zinc cyanamide (#119) (element: N) was studied in BSE on r2SCAN, where its energy of the first N K-edge peak below the conduction band minimum (BSE) equals 1.8 eV and its N K-edge linear dichroism equals 5.141 Mb.